* InGaBi2 in P-4m2: DFT-PBEsol volume 27.5 Å³ per atom
* monoclinic NP2Zr6 in #12: DFT-r2SCAN mean ε2 of the transitions between bands from 800 to 2500 nm 31.9, mean absorption of a small sphere in water from 700 to 1350 nm 5.3 μm² per μm³, mean absorption of a small sphere in water from 400 to 700 nm 14.5 μm² per μm³